## M-phase (P21/c) Hf₀.₅Zr₀.₅O₂ (011) film with 8 layers of metal ions and vacuum on both sides, Hf and Zr in alternate planes, with 4 H2O taken up on each face per 38 Å² cell
r2SCAN+rVV10 results
remark: not checked against measurements; some molecules are loosely bound and turn easily; sensitive to the arrangement of H
average metal–oxygen bond distance for O bonded to 3 cations on the side with the higher vacuum level: 2.09 Å
average net Bader charge of O with 3 cation neighbors at the face with the higher E_vac: -1.31 e
average bond distance d_avg on the higher-vacuum-level face for OH coordinated by 1 cation: 2.11 Å
average Bader charge of OH bonded to 1 cation on the surface with the higher vacuum level: -0.69 e
average bond length of 2-fold cation-coordinated OH at the termination with the higher vacuum level: 2.12 Å
average Bader charge of OH bonded to 2 cations on the surface with the higher vacuum level: -0.68 e

## a free-standing (111) film of 8 cation layers cut from cubic P-43m ZrO2, bare, held to its symmetry
r2SCAN+rVV10 results
remark: not checked against measurements; keeps its phase only while its symmetry is held
mean M–(μ_3-O) bond distance on the face with the lower vacuum energy level: 2.23 Å
average net charge from Bader partitioning for oxygen bonded to 3 cations at the surface with the lower vacuum energy level: -1.34 e
mean M–(μ_4-O) bond distance on the face with the lower vacuum energy level: 2.20 Å
average net charge from Bader partitioning for oxygen bonded to 4 cations at the surface with the lower vacuum energy level: -1.35 e

## T-phase (P42/nmc) HfO₂ (100) film with 8 layers of metal ions and vacuum on both sides, indexed on a 3.6 × 3.6 × 5.2 Å cell, with 3 × (O added as a peroxide) on each face per 37 Å² cell
r2SCAN+rVV10 results
remark: not checked against measurements; it may have no barrier to the lower form; only metastable
average metal–oxygen bond distance for O bonded to 3 cations on the side with the higher vacuum level: 2.06 Å
average net Bader charge of O with 3 cation neighbors at the face with the higher E_vac: -1.28 e
mean bond length of peroxide O bound to 1 cation (at the face with the higher vacuum level): 2.02 Å
mean Bader charge of peroxide O bound to 1 cation (at the face with the higher vacuum level): -0.54 e
mean bond length of peroxide O bound to 2 cations (at the face with the higher vacuum level): 2.15 Å
mean Bader charge of peroxide O bound to 2 cations (at the face with the higher vacuum level): -0.74 e